| Compound | Space group | System | Method | Remark | Result |
|---|---|---|---|---|---|
| Fe4Ni | - | (001) film, about 7 Å thick, with W for the outermost Fe | r2SCAN | - | density of states N(E) averaged over approximately E$_{F}$ ± 0.2 eV 1.123 states/eV per atom; spin polarization near E$_{F}$ -26.36 %; largest atomic spin magnetic moment 2.549 μ_B |
| 4H-Cu | P63/mmc | (0001) surface, 14.7 Å film | PBE | - | density of states N(E) averaged over approximately E$_{F}$ ± 0.2 eV 0.338 states/eV per atom |
| NiGe (nickel monogermanide) | - | (001) film, about 9 Å thick | PBE | doubtful | density of states N(E) averaged over approximately E$_{F}$ ± 0.2 eV 0.483 states/eV per atom |
| Zr$_{3}$CN$_{2}$ | P$\bar{3}$m1 | - | PBE | - | density of states N(E) averaged over approximately E$_{F}$ ± 0.2 eV 0.296 states/eV per atom |
| MgPb | Pmma | (001) facet, 21.4 Å film | PBE | - | density of states N(E) averaged over approximately E$_{F}$ ± 0.2 eV 0.421 states/eV per atom |
| TiGeSi | - | (001) film, about 9 Å thick (on the ordered crystal's own axes), with Pd for the outermost Ge | PBEsol | - | density of states N(E) averaged over approximately E$_{F}$ ± 0.2 eV 0.656 states/eV per atom |
| Ti$_{4}$MoN$_{5}$ | C2/m | (100) facet, 12.9 Å film | PBEsol | - | density of states N(E) averaged over approximately E$_{F}$ ± 0.2 eV 0.426 states/eV per atom |
| Ca$_{2}$N (calcium subnitride) | R$\bar{3}$m | - | PBE | - | density of states N(E) averaged over approximately E$_{F}$ ± 0.2 eV 0.304 states/eV per atom; Fermi velocity averaged over the Fermi surface 4.579 10⁵ m/s |
| GeSe$_{2}$ (germanium(IV) selenide) | P$\bar{3}$m1 | sheet, 4 layers | RPBE+SOC | - | density of states N(E) averaged over approximately E$_{F}$ ± 0.2 eV 0.245 states/eV per atom |
| SrPd$_{2}$As$_{2}$ | P4/nmm | (100) facet, 4.5 Å film | optB86b-vdW | - | density of states N(E) averaged over approximately E$_{F}$ ± 0.2 eV 0.743 states/eV per atom |
| K$_{2}$RhF$_{6}$ (potassium hexafluororhodate(IV)) | - | (10-10) film, about 10 Å thick, with Cs for the outermost K | PBEsol | - | density of states N(E) averaged over approximately E$_{F}$ ± 0.2 eV 0.817 states/eV per atom; spin polarization near E$_{F}$ -98.01 %; largest atomic spin magnetic moment 0.526 μ_B |
| PdNiSi$_{2}$ | Pmn2$_{1}$ | (100) facet, 6.8 Å film | PBE | - | density of states N(E) averaged over approximately E$_{F}$ ± 0.2 eV 0.431 states/eV per atom |
| AlCu | Pmmn | (001) facet, 10.3 Å film | PBE+D3(BJ) | - | density of states N(E) averaged over approximately E$_{F}$ ± 0.2 eV 0.358 states/eV per atom |
| L12 ScPt3 | Pm-3m | - | PBE | - | density of states N(E) averaged over approximately E$_{F}$ ± 0.2 eV 0.718 states/eV per atom; Fermi velocity averaged over the Fermi surface 3.798 10⁵ m/s |
| PdAuSn$_{8}$ | C222 | (010) facet, 5.8 Å film | PBEsol | doubtful | density of states N(E) averaged over approximately E$_{F}$ ± 0.2 eV 0.210 states/eV per atom |
| LiCu$_{2}$Sn | P6$_{3}$/mmc | (10$\bar{1}$0) facet, 3.6 Å film | PBE | - | density of states N(E) averaged over approximately E$_{F}$ ± 0.2 eV 0.397 states/eV per atom |
| CoNiSi$_{2}$ | P2$_{1}$ | - | PBE | - | density of states N(E) averaged over approximately E$_{F}$ ± 0.2 eV 0.406 states/eV per atom |
| Lu | P63/mmc | (0001) surface, 8.0 Å film | r2SCAN+SOC | - | density of states N(E) averaged over approximately E$_{F}$ ± 0.2 eV 2.171 states/eV per atom |
| ordered Si$_{0.5}$Sn$_{0.5}$ | R$\bar{3}$m | - | PW91 | - | density of states N(E) averaged over approximately E$_{F}$ ± 0.2 eV 0.214 states/eV per atom |
| 3R-niobium(IV) selenide | - | - | r2SCAN | - | density of states N(E) averaged over approximately E$_{F}$ ± 0.2 eV 0.846 states/eV per atom; Fermi velocity averaged over the Fermi surface 2.615 10⁵ m/s |
| InSb (indium monoantimonide) | - | (010) film, about 9 Å thick | LDA | doubtful | density of states N(E) averaged over approximately E$_{F}$ ± 0.2 eV 0.383 states/eV per atom |
| MoSiC2 | R3m | - | PBEsol | - | density of states N(E) averaged over approximately E$_{F}$ ± 0.2 eV 0.393 states/eV per atom; Fermi velocity averaged over the Fermi surface 3.052 10⁵ m/s |
| C54 titanium disilicide | Fddd | (010) facet, 8.3 Å film | revPBE | - | density of states N(E) averaged over approximately E$_{F}$ ± 0.2 eV 0.535 states/eV per atom |
| MoSi2-type Zr2Pd | I4/mmm | (100) surface, 8.3 Å film | PBEsol | - | density of states N(E) averaged over approximately E$_{F}$ ± 0.2 eV 1.067 states/eV per atom |